Q: What does MACE-MPA-0 (machine-learned potential) give for UPt2Si2 [I4/mmm]?
A: The enthalpy of formation is -0.72 eV per atom.

Q: What does r2SCAN give for La$_3$AuGa$_5$ [P$\bar{6}$2m, No. 189]?
A: The enthalpy of formation is -0.70 eV per atom.

Q: What does vdW-DF-C09 give for MgTi$_3$Fe$_4$ [R$\bar{3}$m, No. 166] (remark: doubtful: it includes the strain energy of another functional's geometry)?
A: The enthalpy of formation is -0.13 eV per atom.

Q: What does MS1 give for Ga$_5$InP$_4$Sb$_2$ [P3m1, No. 156]?
A: The enthalpy of formation is -0.22 eV per atom.

Task: estimate the rVV10 result for HgVS$_2$ [Pmc2$_1$, No. 26] (ferromagnetic configuration).
Answer: enthalpy of formation -0.77 eV per atom

Q: What does r2SCAN give for ScGeTaO$_6$ [P4$_2$nm, No. 102]?
A: The enthalpy of formation is -2.91 eV per atom.

Q: What does PBEsol give for Co$_3$Pd$_2$ [R$\bar{3}$m, No. 166] (ferromagnetic configuration)?
A: The enthalpy of formation is 0.10 eV per atom.

Task: estimate the RPA@r²SCAN result for Ti$_3$MoCo$_2$ [P$\bar{3}$m1, No. 164].
Answer: enthalpy of formation -0.29 eV per atom

Q: What does RPA@r²SCAN give for KGaGeO$_4$ [I$\bar{4}$, No. 82] (remark: doubtful: it includes the strain energy of another functional's geometry)?
A: The enthalpy of formation is -2.04 eV per atom.

Q: What does r²SCAN+D3(BJ) give for Hf$_2$Se$_3$ [C2/m, No. 12]?
A: The enthalpy of formation is -1.45 eV per atom.

Task: estimate the PBEsol result for VCu$_3$ [Fm$\bar{3}$m, No. 225].
Answer: enthalpy of formation 0.15 eV per atom

Task: estimate the PET-OMat-S (machine-learned potential) result for Mg$_4$MnSe$_4$Te [I$\bar{4}$, No. 82].
Answer: enthalpy of formation -1.00 eV per atom

Task: estimate the RPA@r²SCAN result for ZnSnS [P3m1].
Answer: enthalpy of formation -0.27 eV per atom

Q: What does HSE06 give for CaPdAu [Imma] (remark: doubtful: it includes the strain energy of another functional's geometry)?
A: The enthalpy of formation is -0.76 eV per atom.

Q: What does PBEsol give for MoSi$_2$C$_3$ [Cmc2$_1$, No. 36]?
A: The enthalpy of formation is 0.18 eV per atom.

Q: What does PBEsol give for NaPtTl$_2$F$_6$ [I4/mmm, No. 139]?
A: The enthalpy of formation is -1.69 eV per atom.

Task: estimate the LDA result for IrRhPt$_4$Al$_8$ [P2/m, No. 10] (remark: doubtful: it includes the strain energy of another functional's geometry).
Answer: enthalpy of formation -1.05 eV per atom

Task: estimate the HSE06 result for NbIrSi [F$\bar{4}$3m, No. 216].
Answer: enthalpy of formation -0.93 eV per atom

Q: What does RPA@r²SCAN give for Ti2Se3 [R-3m]?
A: The enthalpy of formation is -1.17 eV per atom.

Q: What does r2SCAN give for Ba$_4$PtNi [C2/m, No. 12]?
A: The enthalpy of formation is -0.31 eV per atom.

Q: What does HSE06 give for Na$_5$InF$_8$ [R$\bar{3}$m, No. 166] (C2/m starting geometry)?
A: The enthalpy of formation is -2.80 eV per atom.

Task: estimate the MS-B86bl result for ordered Ga$_{0.75}$Al$_{0.25}$P$_{0.25}$Sb$_{0.75}$ [R3m, No. 160] (remark: doubtful: it includes the strain energy of another functional's geometry).
Answer: enthalpy of formation -0.17 eV per atom

Task: estimate the LDA result for Pb$_3$S$_2$Se [P6$_3$/mmc, No. 194] (remark: doubtful: it includes the strain energy of another functional's geometry).
Answer: enthalpy of formation -0.44 eV per atom

Task: estimate the HSE06 result for Na3BrI2 [Imm2] (remark: doubtful: it includes the strain energy of another functional's geometry).
Answer: enthalpy of formation -1.50 eV per atom

Q: What does WC give for Mo$_3$Ru$_3$AgAl [Pmm2, No. 25] (remark: doubtful: it includes the strain energy of another functional's geometry)?
A: The enthalpy of formation is 0.17 eV per atom.

Task: estimate the r²SCAN+D3(BJ) result for CuRuI6 [C2/m].
Answer: enthalpy of formation -0.34 eV per atom

Q: What does HSE06 give for K$_2$TaSBr$_5$ [I4mm, No. 107]?
A: The enthalpy of formation is -1.45 eV per atom.

Q: What does optPBE-vdW give for Ta$_5$VRhNi [P1, No. 1] (P1 atomic arrangement with 58% mixed pairs) (remark: doubtful: it includes the strain energy of another functional's geometry)?
A: The enthalpy of formation is -0.16 eV per atom.

Task: estimate the MACE-MPA-0 (machine-learned potential) result for SnGe$_2$Se$_3$ [P2$_1$/m, No. 11] (remark: doubtful: it includes the strain energy of another functional's geometry).
Answer: enthalpy of formation -0.27 eV per atom

Task: estimate the PBEsol result for CaAlF5 [Immm].
Answer: enthalpy of formation -3.74 eV per atom

Q: What does HSE06 give for Ni2Co5Cu [Cmmm] (remark: doubtful: it includes the strain energy of another functional's geometry)?
A: The enthalpy of formation is 0.01 eV per atom.

Q: What does HSE06 give for Pb$_2$GeBeTe$_4$ [Cmmm, No. 65] (remark: doubtful: it includes the strain energy of another functional's geometry)?
A: The enthalpy of formation is -0.07 eV per atom.